Calculated properties

clean Ru(0001) against amorphous Si3N4 bearing 4.3 F/nm² and 4.3 NH/nm², initial uptake of (1-ethyl-1,4-cyclohexadiene)(ethylbenzene)ruthenium with no inhibitor, precursor at 10 Pa | transition-state theory on r2SCAN+rVV10 (no better than guessing on published processes) (remark: this method missed its lab check on sticking probabilities; first steps on ideal surfaces, not a film's selectivity; one patch of a glass that a learned potential made; the limits are for a further step that takes 1 s or no time; the slab has a lower form; this approach missed its lab check on selectivity; uptake on Ru(0001) may be too high; uptake on fluorinated Si3N4 is rough) | lower limit of log10 of the uptake rate on Ru(0001) over that on fluorinated Si3N4 (150 °C) 15.7 | lower limit of log10 of the uptake rate on Ru(0001) over that on fluorinated Si3N4 (250 °C) 13.8 | lower limit of log10 of the uptake rate on Ru(0001) over that on fluorinated Si3N4 (350 °C) 12.5 | upper limit of log10 of the uptake rate on Ru(0001) over that on fluorinated Si3N4 (150 °C) 18.9 | upper limit of log10 of the uptake rate on Ru(0001) over that on fluorinated Si3N4 (250 °C) 16.2 | upper limit of log10 of the uptake rate on Ru(0001) over that on fluorinated Si3N4 (350 °C) 14.3